{"compound": "Ru4Rh2NiAl7", "space_group": "#12", "method": "GGA-PBEsol", "mean distance d_avg of the 8 nearest atoms from the Rh site [Å]": 2.566}